Computed values

At the PET-MAD-S 1.6+D3(BJ) (machine-learned potential) level, Rb2AgAuSe2 (P-6m2) shows a shear modulus (Hill average) of 19.55 GPa, a Young's modulus (Hill average) of 49.60 GPa, an elastic constant C11 of 84.19 GPa, an elastic constant C12 of 38.50 GPa, an elastic constant C13 of 16.82 GPa and an elastic constant C33 of 40.35 GPa.
According to SevenNet-l3i5 (machine-learned potential), Al2In2AsBi3 (Pmm2) has a shear modulus (Hill average) of 11.12 GPa, a Young's modulus (Hill average) of 30.40 GPa, a highest zone-centre vibration of the computed cell of 271.9 cm⁻¹, an energy of mixing from Al4AsBi3 and In4AsBi3 in the Pmm2 structure of 2.542 meV/atom, a Poisson's ratio (Hill average) of 0.367 and a longitudinal speed of sound in a polycrystal of 2.981 km/s.